Simulation summary

Q: What does rev-vdW-DF2 give for layer of C adatoms on the (100) surface of Ir (A = 1.19 nm²) (remark: the surface itself rearranges)?
A: The surface work function at 10.1 adsorbates/nm² is 5.32 eV, the mean net charge per adsorbate from Bader analysis, coverage 10.1 per nm² is -0.55 e, the surface work function at 15.1 adsorbates/nm² is 5.46 eV and the mean net charge per adsorbate from Bader analysis, coverage 15.1 per nm² is -0.50 e.